Simulation summary

At the transition-state theory on optB88-vdW//r2SCAN+rVV10 (no better than guessing on published processes) level, the initial uptake of tricarbonyl(trimethylenemethane)ruthenium after the inhibitor butanethiol (100 Pa; a full layer wherever it stays) on Cu with native oxide, represented by Cu2O(100) bearing 5.6 bridging OH/nm², compared to a-SiO2 bearing 4.1 OH/nm² (precursor at 10 Pa) (remark: r2SCAN+rVV10 missed its lab check on sticking probabilities; first steps on ideal surfaces, not a film's selectivity; one patch of a glass that a learned potential made; the reference surface relaxed to a lower form; the slab has a lower form; this approach missed its lab check on selectivity; uptake on oxidised Cu may be too low) shows a log10 of the uptake rate on oxidised Cu over that on SiO2 at 150 °C of -72.4.